Within r2SCAN, an In atom (bonded to 6 O; 2.60 Å from the defect) at interstitial H (charge +1; as a hydroxyl; nearest metals In at 2.6 Å, Ga at 2.6 Å, In at 2.7 Å, Ga at 2.7 Å and Ga at 3.0 Å) in amorphous In-Ga-Zn-O (In:Ga:Zn = 2:2:1) (remark: not checked against measurements; a learned potential made the glass; without the cell's charged background, about 0.2 eV higher per unit of positive charge; with the core hole its sign may differ) is found to have an initial-state contribution to the In 1s binding energy shift from the average over In atoms in the defect-free film of 0.30 eV and an initial-state contribution to the In 1s binding energy shift, referenced to the same atom with no defect present of 0.41 eV. the gas-phase reaction SiH2Me2 → SiHMe + CH4 was studied in transition-state theory on PBE0-D3(BJ) (remark: not checked against measurements), where its log10 of the first-order rate coefficient at the high-pressure limit, in s⁻¹, at 200 °C equals -19.0, its log10 of the first-order rate coefficient at the high-pressure limit, in s⁻¹, at 300 °C equals -13.2 and its log10 of the first-order rate coefficient at the high-pressure limit, in s⁻¹, at 400 °C equals -9.1. AlMe2Cl adsorbed on amorphous Si3N4 with 4.3 NH2 and 4.3 NH per nm² (coverage 0.86 per nm², intact) was studied in rev-vdW-DF2//r²SCAN+rVV10 (remark: not checked against measurements; one small patch, and a learned potential made the glass; the surface is metastable, as it has a lower form), where its ΔE_ads relative to ½ [Al(CH3)2Cl]2(g) equals -1.17 eV. the isolated neutral Mg–Te diatomic system (lowest electronic state found, spin-unrestricted) was studied in scalar-relativistic r²SCAN, where its difference between the numbers of majority- and minority-spin electrons at 1.3 Å equals 0.00, its difference between the numbers of majority- and minority-spin electrons at 1.4 Å equals 0.00, its difference between the numbers of majority- and minority-spin electrons at 1.5 Å equals 0.00, its difference between the numbers of majority- and minority-spin electrons at 1.6 Å equals 0.00, its difference between the numbers of majority- and minority-spin electrons at 1.8 Å equals 0.00 and its difference between the numbers of majority- and minority-spin electrons at 2 Å equals 0.00. gaseous SiBrI⁻ (doublet, anion of: bromoiodosilylene) was studied in ωB97X-D3(BJ), where its energy of zero-point vibrations equals 0.044 eV. Within r²SCAN+rVV10, the reaction Si-O + NH3 → Si-NH2 + H-O of one molecule with one Si-O bond in amorphous SiOₓ with x = 1.75 (modelled as Si40O70) (mean over 3 typical bonds) (remark: this method missed its lab check on reaction energies; the glass is a bond-switching model; at some sites the attacked bond doesn't fully break) is found to have a product-state energy with the free molecule plus empty glass as the zero of energy (negative = more stable) of 1.10 eV. An In atom (with a share of the trapped electrons; neighbours O at 2.15, 2.21, 2.21 and 2.56 Å; nearest metal Ga at 2.59 Å; 3.85 Å from the defect) at an O vacancy holding one H (charge -1; as H on metal; the missing O was bonded to 3 Ga; nearest metals Ga at 1.8 Å, Ga at 1.9 Å, Ga at 2.2 Å, Ga at 3.3 Å and Ga at 3.9 Å) in amorphous In-Ga-O with In:Ga = 1:5 was studied in HSE06 on r²SCAN geometries (remark: such values missed their lab check, which had only other elements; a learned potential made the glass; metals trap two of the electrons, and in HSE06 such forms are almost never as stable as charge +1; the sign means little, as η is near 1), where its ¹¹⁵In quadrupole coupling C_Q (eQV_zz/h) equals 442 MHz and its ηQ equals 0.93. gaseous FeCl2(CO)3 (name: tricarbonyldichloroiron) was studied in r²SCAN-D4//ωB97X-D3(BJ) (remark: not checked against measurements), where its anion VDE equals 3.61 eV. The reaction O-H* + MoOCl4 → O-MoOCl3* + HCl on OH-functionalized 4H-SiC(0001) with one group on each top-layer Si atom (0.98 nm² cell) was studied in optB88-vdW//r²SCAN+rVV10 (remark: r2SCAN+rVV10 missed its lab check on barriers; a higher saddle may lie on the way; on the hexagonally stacked one of this polytype's two terraces), where its ETS relative to the separated reactants equals 0.49 eV. Within transition-state theory on optB88-vdW//r²SCAN+rVV10, RuO4 adsorbed on TiN(111), with a full layer of O in the places of the next N, and H on one O in three (0.93 nm² cell, gas at 10 Pa) (remark: not checked against measurements; includes a rearrangement of the surface) is found to have a common logarithm of the fraction of sites occupied by the intact molecule at equilibrium at 250 °C, disregarding reactions of 0.0. Within LAK on r²SCAN geometries, an In atom (bonded to 5 O; 3.90 Å from the defect) at an O vacancy holding two H (charge 0; as two H on metals; the missing O was bonded to 2 Ga and 2 Zn; nearest metals Ga at 1.8 Å, Zn at 2.1 Å, Ga at 2.7 Å, Zn at 2.7 Å and Zn at 3.6 Å) in amorphous InGaZnO4 of low density (5.24 g/cm³) (remark: such values missed their lab check, which had only other elements; a learned potential made the glass; includes a lasting rearrangement of the glass) is found to have a ¹¹⁵In quadrupole coupling C_Q (eQV_zz/h) of 157 MHz. Within harmonic transition-state theory on r²SCAN+rVV10//rev-vdW-DF2, SiCl3_ad → SiCl2_ad + Cl_ad on RhSi(011) (MnP-type, Si-terminated, axes b < a < c) (remark: the same calculation in rev-vdW-DF2 missed its lab check on barriers; no saddle, as the path falls straight to the products) is found to have a log10 of the forward rate constant in s⁻¹ at 200 °C of 13.0, a log10 of the forward rate constant in s⁻¹ at 300 °C of 13.1, a log10 of the forward rate constant in s⁻¹ at 400 °C of 13.0 and a log10 of the site-normalized backward rate constant in s⁻¹ at unit coverages, 300 °C of 6.7. O at the P position in 3C-gallium(III) phosphide was studied in r²SCAN with HSE06 band edges (remark: such peaks were too low in GaN; this method missed its lab check on levels), where its emission maximum assuming radiative hole capture by a center of charge 0 equals 0.98 eV. Within detailed balance with unit sticking on optB88-vdW//rev-vdW-DF2, Co(iPr-amd)2 adsorbed on Co/Si-terminated CoSi(100) (iPr-amd: N,N'-diisopropylacetamidinate) (remark: the same calculation in rev-vdW-DF2 missed its lab check on binding energies; close to its periodic image, so may depend on the cell's size) is found to have a base-10 logarithm of the desorption rate constant in s⁻¹ at 200 °C of -23.6, a base-10 logarithm of the desorption rate constant in s⁻¹ at 300 °C of -15.5 and a base-10 logarithm of the desorption rate constant in s⁻¹ at 400 °C of -9.8. Within PBEsol, erbium-doped Hf0.5Zr0.5O2, monoclinic P21/c polymorph, 6.25% cation-site substitution, 1.56% of O sites vacant as compensation (stress-free, one quasi-random Hf15Zr15Er2O63 cell) (remark: not checked against measurements) is found to have a total energy relative to the ferroelectric orthorhombic phase (Pca21) of -47.1 meV per formula unit. Within a mean-field microkinetic model on RPBE//rev-vdW-DF2 (worse than guessing on published processes), thermal ALD growth of Al3Ti on the aluminum-terminated (110) surface of Al3Ti by alternating exposures to TiBr4 (first) and Al(CH3CH(CH2)CH3)3 (second) (doses: 10 Pa for 2 s then 100 Pa for 10 s, with 5 s purges) (remark: this model missed its lab check; etching; that may be false, as this functional puts deposition too far uphill; etching may be this functional's error) is found to have a net Al gain per ALD cycle at a substrate temperature of 200 °C of -3.1 atoms/nm² and a net Ti gain per ALD cycle at a substrate temperature of 200 °C of -1.0 atoms/nm². Rh at a substitutional site in diamond-cubic germanium (net spin 0 μB at charge +1 and 1 μB at charge 0) was studied in r2SCAN, where its mass-weighted displacement ΔQ between charge states +1 and 0 equals 0.64 amu^½ Å and its largest shift in atomic position between the relaxed +1 and 0 charge states equals 0.02 Å. Within transition-state theory on r²SCAN+rVV10, the reaction O-ZnEt* → O-ZnH* + CH2=CH2 (β-hydride elimination; following O-H* + ZnEt2 → O-ZnEt* + C2H6; the grafted Zn is bonded to one O and one OH of the surface) on hydroxylated wurtzite ZnO(0001) (5.6 bridging OH nm⁻²) (1.08 nm² cell) (remark: not checked against measurements; the polar slab has an unscreened field) is found to have a log10 of the rate constant in s⁻¹ at 100 °C of -9.0, a log10 of the rate constant in s⁻¹ at 200 °C of -4.5, a log10 of the rate constant in s⁻¹ at 300 °C of -1.6 and a log10 of the rate constant in s⁻¹ at 400 °C of 0.5. Mn5Si3-type pentatitanium trisilicide (averaged over orientations, single crystal with fully diffuse surfaces) was studied in RPBE + a Boltzmann size-effect model (remark: not checked against measurements; its bulk resistivity comes from a calculation that missed its lab check), where its resistivity at 295 K for a film thickness of 5 nm equals 77.7 uOhm cm, its resistivity at 295 K for a film thickness of 10 nm equals 65.5 uOhm cm, its resistivity at 295 K for a film thickness of 20 nm equals 59.6 uOhm cm and its resistivity at 295 K for a film thickness of 50 nm equals 56.4 uOhm cm. parallel-stacked bilayer H-MoTe2 (AbA BcB) (sites lettered from the bottom, anions in capitals) was studied in rev-vdW-DF2 with spin-orbit coupling (remark: not checked against measurements), where its calculated band gap equals 0.90 eV. CsCl-type AlPd (averaged over orientations, single crystal with fully diffuse surfaces) was studied in r²SCAN + spin-orbit coupling + a Boltzmann size-effect model (remark: not checked against measurements; its bulk resistivity comes from a calculation that missed its lab check), where its resistivity at 295 K for a film thickness of 5 nm equals 15.8 uOhm cm, its resistivity at 295 K for a film thickness of 10 nm equals 11.9 uOhm cm, its resistivity at 295 K for a film thickness of 20 nm equals 9.74 uOhm cm and its resistivity at 295 K for a film thickness of 50 nm equals 8.34 uOhm cm. Within PBEsol on r²SCAN+rVV10 geometries, a slab model of the antipolar orthorhombic Pbca HfO2 (211) surface (free-standing, 5 cation layers) (indexed on a 10.0 × 5.2 × 5.0 Å cell, at +3% biaxial strain, bare) (remark: not checked against measurements) is found to have a surface energy per unit area (mean of both faces, relative to the equally strained crystal) of 1.38 J/m2, an energy above the unstrained bulk P21/c phase of 520.0 meV per cation, an E_bulk(parent crystal, same strain) − E_bulk(monoclinic P21/c, unstrained) of 111.1 meV per cation and a vacuum-level difference ΔE_vac between the two sides (absolute value) of 0.63 eV. Cleavage on the (01-12) plane of beryllium (space group P6_3/mmc) (cut between atomic planes 0.44 Å apart) was studied in r2SCAN, where its rigid decohesion energy at an opening of 0.15 Å equals 0.166 J/m2, its rigid decohesion energy at an opening of 0.3 Å equals 0.573 J/m2, its rigid decohesion energy at an opening of 0.45 Å equals 1.114 J/m2, its rigid decohesion energy at an opening of 0.6 Å equals 1.709 J/m2, its rigid decohesion energy at an opening of 0.8 Å equals 2.495 J/m2 and its rigid decohesion energy at an opening of 1.05 Å equals 3.295 J/m2. InGaZnO4 (R3m) with W on 11.1% of the Zn sites (1.4×10²¹ cm⁻³) (crystal with Ga and Zn in separate layers, periodic array of neutral dopants, at the undoped r2SCAN lattice, site symmetry m, no spin-orbit coupling) was studied in HSE06 on r²SCAN geometries (remark: not checked against measurements), where its calculated mean energy of the majority-spin in-gap impurity band above the valence band maximum equals 2.63 eV, its calculated low-energy edge of the spin-majority impurity band (IB) in the forbidden gap, measured from the VB top equals 2.60 eV, its calculated top of the majority-spin in-gap impurity band relative to the VBM equals 2.66 eV, its fractional occupancy f of the majority-spin impurity band within the gap equals 100 %, its degree of localisation on W of the majority-spin impurity band in the gap equals 71 % and its total projected weight on W's neighbors of the in-gap impurity states in the majority spin channel equals 17 %.